First-principles data

intermetallic Ru₆NiAl₇ (No. 148), substitutional Sn impurity at the Al site (Sn_Al) (next to 2 Ni and 6 Ru), 1 in 14
functional: LAK
electronic DOS in a window of about ±0.4 eV centered on the Fermi energy: 0.583 states/eV per atom